Computed values

Formula; Symmetry; System; Method; Remark; Result
H_i defect in amorphous In-Ga oxide, cation ratio In:Ga = 1:2; -; mean over samples; r2SCAN; "a learned potential made the glass; not checked against measurements; the RPA puts such levels lower in energy"; "(+1/-1) transition level below the conduction band minimum (most stable site for each charge state, hydride only for charge -1) -0.88 eV; depth of the thermodynamic transition level ε(+1/-1) below the CBM, using the most stable site for each charge -0.62 eV"
bare Mo(110); -; ordered monolayer of the sulfonic acid C12H26O3S (R-SO3H → RSO3* + ½ H2, R = dodecyl), 4.09 molecules per nm², 2 per cell; rev-vdW-DF2; -; "number of gauche defects in the tails 0 per cell; average number of molecule–surface bonds 3 per molecule; average length of the bonds between the molecule's oxygen and surface molybdenum 2.26 angstrom"
N2 adsorbed on bare β-Ga2O3(010); -; coverage 0.73 per nm², intact; RPBE-D3//r2SCAN+rVV10; the surface is metastable, as it has a lower form; E_ads (negative for stable adsorption) -0.21 eV
the gas-phase reaction SiF3(NHiPr) → SiF3(NH2) + propene; -; -; ωB97M-V//PBE0-D3(BJ); not checked against measurements; "298 K reaction enthalpy 67.2 kJ/mol; G(products) − G(reactants) at 298 K and 1 bar 15 kJ/mol; G(products) − G(reactants) at 500 K and 1 bar -23 kJ/mol; G(products) − G(reactants) at 700 K and 1 bar -60 kJ/mol"
[Ru(C₇H₆N₂)(OH)(H₂O)₄]²⁺(aq); -; "octahedral, doublet, ligand bound by 1 ring N, protonated at ring N; ligand, in any protonation state: benzimidazole"; B3LYP-D4/C-PCM with 12 explicit outer waters; -; "Ru–N(ligand ring) bond length (mean) 2.035 angstrom; d_avg(Ru–OH) 1.963 angstrom; Ru–water bond distance (avg.) 2.101 angstrom; no. of H-bonds donated to outer H₂O 10; number of hydrogen bonds accepted from outer-sphere water molecules 2"
the reaction Ta(NH3)Cp(CO)2* → Ta(NH3)Cp(CO)* + CO* on N-terminated ε-TaN(10-11); -; -; harmonic transition-state theory on RPBE//rev-vdW-DF2; "the barrier may be far too high, as the path may not begin at the reactant's lowest pose; an earlier saddle may be higher"; log10 of the reverse rate constant in s⁻¹ at 300 °C, per site at unit coverages 11.7
gas-phase EI fragmentation SbO₂F + e⁻ → [SbOF]⁺ + O + 2e⁻; -; -; CCSD(T)//ωB97X-D3(BJ); not checked against measurements; thermodynamic threshold energy at 0 K 12.67 eV
rhodium silicide (RhSi); Pnma; off-center H on the Rh site; PBEsol + defect scattering theory; "not checked against measurements; only the initial slope, as a whole at.% may add far less"; average residual resistivity per at.% over crystal directions, dilute limit 152 μΩ cm per at.%
BaTiO₃ with the ilmenite structure; -; space group R3̄, zero stress; HSE06 on r2SCAN+rVV10 geometries; "not checked against measurements; the ilmenite-type cell's phonons weren't tested"; calculated band gap 5.3 eV
gaseous n-C6H14; -; name: hexane; r2SCAN-D4//ωB97X-D3(BJ); -; adiabatic ionization energy 9.35 eV
wurtzite AlN alloyed with Zn and Hf at 8.33% and 8.33% of the cation sites, respectively; -; (0001) thin film under -3% biaxial strain, one quasirandom Al₄₀Zn₄Hf₄N₄₈ supercell; LDA; not checked against measurements; "unit-cell edge length a 3.049 angstrom; cell length c 5.080 angstrom"
a-InGaZnO₄ obtained at a quenching rate of 3 K ps⁻¹; -; Zn atom (bonded to 4 O at 1.92 to 2.04 Å), pristine structure from quench run 3; r2SCAN with semicore states; "such values missed their lab check; a learned potential made the glass"; ⁶⁷Zn quadrupolar coupling constant C_Q -24.8 MHz
otherwise H-covered Si(001)-2×1, strained by −3.0% in its plane; -; reaction Cl* + H* → HCl(g) (recombinative desorption) at neighbouring atoms of two dimers in one row (Si-Cl and Si-H), 2.22 nm² cell; r2SCAN+rVV10; "this method missed its lab check on barriers; a state with two lone dangling bonds may have a lower, spin-polarized form; the saddle may be that of another motion"; "reaction barrier 3.08 eV; ΔE‡_rev (adsorbed products) 0.00 eV; ΔE‡_overall, largest rise from any state to a subsequent one, desorption step included 3.20 eV"
amorphous Al₂O₃ with a surface OH density of 7.2 nm⁻²; -; "surface Al atom (bonded to 4 O, and to O of the adsorbate; 3.2 Å below the adsorbate-free surface's top heavy atom; one of 2 alike) beside reacted MeCHO (bonded to the surface, from which H2O came loose), surface coverage 0.90 nm⁻²"; HSE06 ΔSCF on r2SCAN+rVV10 geometries; "one small patch, and a learned potential made the glass; the surface is metastable, as it has a lower form; other products may be lower"; XPS chemical shift of Al 2p3/2 from the substrate component 0.54 eV
H:Si(001)-2×1 with one P atom paired with the first atom in its dimer; -; reaction H* + H* → H2(g) (recombinative desorption) at neighbouring atoms of two dimers in one row (Si-H and Si-H), no H bonded to P, surface unit cell of 2.36 nm²; rev-vdW-DF2//r2SCAN+rVV10; not checked against measurements; "reaction energy to the separated products 2.25 eV; ΔE_r to the adsorbed product state, prior to desorption 2.17 eV; energy required to desorb the gaseous product 0.08 eV"
Cl-terminated Si₀.₅Ge₀.₅(100)-(2×1) (one Cl per dimer atom) after adsorption of 3.3 O atoms/nm²; -; reaction O(g) → O(surface), cell area 1.23 nm²; r2SCAN+rVV10; "this method missed its lab check on metals; a rebuilt layer, which a real surface needn't reach; one random arrangement of the alloy"; cumulative average reaction energy up to this coverage, starting from zero -6.68 eV
reaction Nb(CH₃O)₅* + H* → Nb(CH₃O)₄* + CH₃OH* on Si-terminated NbSi₂(101̄2); -; -; rev-vdW-DF2; the barrier may be far too high, as the path may not begin at the reactant's lowest pose; "d(Nb–O) at the transition state for the bond being cleaved 2.35 angstrom; O–H distance in the transition state, forming bond 1.26 angstrom; abs(ν_imag) at the TS, rigid slab 1170 cm-1; q_Bader(ads) at the TS -1.35 e; zero-point vibrational energy correction to the forward reaction barrier -0.07 eV"
pentatitanium trisilicide (Ti₅Si₃); P6₃/mcm; point defect Ru_Ti, most stable of the symmetry-inequivalent sites, chemical-potential limits from the pure elements or the onset of spontaneous vacancies, other compounds neglected; RPBE on r2SCAN geometries; not checked against measurements; "dissolution energy of Ru from bulk Ru (Ti-rich) -0.02 eV; dissolution energy of Ru from bulk Ru (Si-rich) -1.22 eV"
Zr2Ni2Sn; P4/mbm; -; HSE06; "not checked against measurements; the lattice has imaginary phonons at 295 K in one or more functionals"; "specific Sharvin conductance, (001) plane 0.694 ×10¹⁵ S/m²; specific Sharvin conductance, (100) plane 0.231 ×10¹⁵ S/m²; specific Sharvin conductance, (110) plane 0.224 ×10¹⁵ S/m²; specific Sharvin conductance, (101) plane 0.633 ×10¹⁵ S/m²; specific Sharvin conductance, (111) plane 0.587 ×10¹⁵ S/m²; ballistic conductance per area, mean over all planes 0.416 ×10¹⁵ S/m²"
clean Cu(111); -; N atom (bonded to C and N, and to Cu of the surface) of intact adsorbed 1,2,4-triazole, surface coverage 1.14 nm⁻²; r2SCAN ΔSCF on r2SCAN+rVV10 geometries; not checked against measurements; "core-level N 1s binding-energy shift (relative to N bonded to C and N in gaseous triazole, after adding the adsorbate-free surface's work function) -0.66 eV; initial-state part of the N 1s shift (relative to N bonded to C and N in gaseous triazole, after adding the adsorbate-free surface's work function) 2.15 eV; final-state (screening) part of the N 1s shift (relative to N bonded to C and N in gaseous triazole, after adding the adsorbate-free surface's work function) -2.81 eV"
splitting of chemisorbed AlBrCl into adsorbed AlBr and a chlorine adatom on Al-terminated Al₃Ti(110); -; -; rev-vdW-DF2; -; "d(Al–Cl) at the transition state for the bond being cleaved 3.23 angstrom; abs(ν_imag) at the TS, rigid slab 67 cm-1; q_Bader(ads) at the TS -1.01 e; zero-point vibrational energy correction to the forward reaction barrier -0.01 eV"
aqueous ligand substitution [TaF₅(OH)]⁻ + HF → [TaF₆]⁻ + H₂O; -; -; ωB97M-V/SMD//B3LYP-D4 with 12 explicit outer waters plus a DLPNO-CCSD(T) correction found without them; not checked against measurements, and ωB97M-V/SMD's mean absolute error on binding constants is 1.8 log units; common logarithm of the reaction equilibrium constant at 25 °C 1.3
amorphous HfO2 on amorphous In2O3; -; "O atom (bonded to 3 In at 2.05 to 2.12 Å; 4.1 Å into the amorphous In2O3 from the interface) in a stack"; HSE06 ΔSCF; "atoms' shifts narrowly missed their lab check; one small model of the interface"; oxygen 1s binding energy minus its average over the interior of the amorphous In₂O₃ layer -0.83 eV
ScCp3 adsorbed on Sc/Si-terminated ScSi(010) (axes c < a < b); -; -; detailed balance with unit sticking on optB88-vdW//rev-vdW-DF2; the same calculation in rev-vdW-DF2 missed its lab check on binding energies; "lg(k_des/s⁻¹) at T = 200 °C -0.6; lg(k_des/s⁻¹) at T = 300 °C 2.5; lg(k_des/s⁻¹) at T = 400 °C 4.6"
O ingress at the Si-terminated (011) face of IrSi; -; axes b < a < c, 1.3 O atoms/nm², from its most stable site on the surface to that up to 2.15 Å deep; r2SCAN+rVV10 on rescaled rev-vdW-DF2 geometries; not checked against measurements; overall barrier height excluding zero-point energy 2.87 eV
Al-terminated Al₃Ta(110) with an adlayer of CHC; -; A = 1.4 nm²; rev-vdW-DF2; the surface itself rearranges; "electron work function at a surface coverage of 2.9 nm⁻² 3.79 eV; Bader net charge per adsorbed species (mean) at 2.9/nm² -2.36 e; electron work function at a surface coverage of 4.3 nm⁻² 3.75 eV; electron work function at a surface coverage of 7.2 nm⁻² 3.25 eV; Bader net charge per adsorbed species (mean) at 7.2/nm² -2.23 e"
the aqueous equilibrium [Ti(OH)4(H2O)2] + C4H7NO4 ⇌ [Ti(C4H6NO4)(OH)3(H2O)] + 2 H2O; -; ligand, in any protonation state: L-aspartate; PBE0-D3(BJ)/SMD//B3LYP-D4 with no outer waters; not checked against measurements, and ωB97M-V/SMD's mean absolute error on binding constants is 8.1 log units; common logarithm of the reaction equilibrium constant at 25 °C 6.5
perovskite polymorph of SrZrO₃; -; biaxially strained (001) film, ε = +3%, Pnma structure; r2SCAN+rVV10; not checked against measurements; "average length of the bonds to strontium 2.727 angstrom; minimum bond length around Sr 2.555 angstrom; ECN of Sr 8; largest deviation of Sr from its ideal lattice site 0.16 angstrom; average length of the bonds to zirconium 2.119 angstrom; minimum bond length around Zr 2.072 angstrom"
β-Si3N4; P63/m; Ge on Si's site next to a vacancy of N, charge -3, on the N site with 3 Si at 1.73 to 1.74 Å, atom: Si with 3 N at 1.76 to 1.81 Å and 1 Ge at 2.36 Å, 1.7 Å from the defect; r2SCAN ΔSCF; "such values missed their lab check; the frozen core may make Si's shifts 10 to 20% too large"; "Si 2p binding energy shift with respect to the pristine bulk -3.05 eV; initial-state contribution to the Si 2p core-level shift relative to the perfect crystal -2.49 eV; final-state contribution to the Si 2p core-level shift relative to the perfect crystal -0.56 eV"
neutral complex [MoCl₄(H₂O)₂] in water; -; distorted octahedral, triplet; ωB97M-V/SMD//B3LYP-D4 with no outer waters; -; "E(HOMO) -9.296 eV; LUMO energy level (E_LUMO, potentially a diffuse state) -2.220 eV; continuum-model energy of solvation -103.8 kJ/mol; dipole magnitude 12.79 D"
gas-phase dissociative ionization e⁻ + SnMeBr → SnBr + CH3⁺ + 2 e⁻; -; -; r2SCAN-D4//ωB97X-D3(BJ); not checked against measurements; thermodynamic threshold energy at 0 K 12.29 eV
(0001) face of ruthenium with 25% of its hcp hollows filled by oxygen in a 2×2 superstructure; -; "C atom (bonded to 3 H and Si; one of 3 alike) of intact adsorbed SiHMe3, surface coverage 0.99 nm⁻²"; r2SCAN ΔSCF on r2SCAN+rVV10 geometries; "its lab check passed, but had no case like this; at best metastable, as a reacted form is lower"; C 1s BE (vs. E_F, one-point calibration to experiment) 284.13 eV